At the PBEsol on HSE06 geometries level, a vacancy–boron defect pair (VSi–BSi) in diamond cubic silicon [No. 227] (charge 0, spin 1/2, about Cs symmetry, nucleus: Si with 3 Si at 2.37 to 2.47 Å, 3.7 Å from the atom with the most spin, mean of 2 alike) (remark: the isotropic part lacks core polarization) shows an isotropic ²⁹Si hyperfine coupling a of -53.8 MHz and an axial ²⁹Si hyperfine coupling b (A∥ = a + 2b) of -3.49 MHz.
According to DFT (PBEsol), lead on the germanium site (PbGe) in zinc-blende Ge0.5Si0.5 [No. 216] (modeled as ordered, uncharged defect) has a distance from Pb to Si (the 4 nearest Si) of 2.58 Å and a stretching force constant between Pb and Si (the 4 nearest Si) of 7.3 eV/Å².
According to scalar-relativistic CCSD(T), an isolated pair of neutral Rb atoms (lowest electronic state found, relative to the separate atoms) (remark: not checked against measurements) has an interaction energy (0.7 Å apart) of 694.0 eV, an interaction energy (0.8 Å apart) of 440.1 eV, an interaction energy (0.9 Å apart) of 294.4 eV, an interaction energy (1 Å apart) of 202.7 eV, an interaction energy (1.1 Å apart) of 141.7 eV and an interaction energy (1.2 Å apart) of 101.0 eV.
According to r²SCAN+rVV10, antipolar orthorhombic (Pbca) Hf0.5Zr0.5O2 with Ca on 3.12% of the cation sites and compensating vacancies on 1.56% of the O sites (clamped to the polar phase's (001) plane at -3% biaxial strain, in its own lowest orientation, one quasi-random Zr16Hf15CaO63 cell) (remark: not checked against measurements) has a shortest edge of the pseudocubic cell of 4.894 Å, a middle edge of the pseudocubic cell of 5.095 Å and a longest edge of the pseudocubic cell of 5.295 Å.
At the r2SCAN meta-GGA level, an O atom (neighbours Ga at 1.84 Å (which has 4 O), Ga at 1.87 Å (5 O), Ga at 1.94 Å (3 O); 2.93 Å from the defect) at an O vacancy (charge +1; the missing O was bonded to 3 Ga; nearest metals Ga at 1.6 Å, Ga at 2.0 Å, Ga at 2.1 Å, Zn at 3.1 Å and Ga at 3.1 Å) in amorphous Ga-Zn oxide (Ga:Zn = 5:1) (remark: not checked against measurements; a learned potential made the glass; this form is never the stable one in HSE06) shows an isotropic ¹⁷O hyperfine coupling of -82.0 MHz, a principal ¹⁷O hyperfine value (smallest in size) of -73.0 MHz, a principal ¹⁷O hyperfine value (middle in size) of -73.0 MHz and a principal ¹⁷O hyperfine value (largest in size) of -99.0 MHz.
At the HSE06 hybrid DFT level, tantalum on the germanium site (TaGe) in cristobalite-like germanium diselenide [No. 122] (each chemical potential set to the energy per atom of the pure element) (remark: a hybrid suits this metal reservoir poorly; not checked against measurements) shows a formation energy with Fermi level in mid gap of -0.32 eV, a most stable charge with Fermi level in mid gap of 0.00 e, a formation energy with Fermi level at valence band top (charge +1) of -1.42 eV, a formation energy with Fermi level at valence band top (charge 0) of -0.32 eV, a formation energy with Fermi level at valence band top (charge -1) of 1.40 eV and a formation energy with Fermi level at valence band top (charge -2) of 3.27 eV.
According to scalar-relativistic r²SCAN, a pair of neutral Mn and Rb atoms in vacuum (zero of energy at infinitely separated atoms, lowest electronic state obtained) (remark: not checked against measurements) has an interaction energy (1.2 Å apart) of 49.63 eV, an interaction energy (1.3 Å apart) of 33.06 eV, an interaction energy (1.4 Å apart) of 22.20 eV, an interaction energy (1.5 Å apart) of 15.17 eV, an interaction energy (1.6 Å apart) of 10.57 eV and an interaction energy (1.8 Å apart) of 5.359 eV.
According to ωB97M-V//ωB97X-D3(BJ), Cl⁻ production by DEA to gas-phase MoClBr2 with MoBr2 as the neutral fragment (remark: not checked against measurements) has a thermochemical threshold energy at 0 K of 0.30 eV.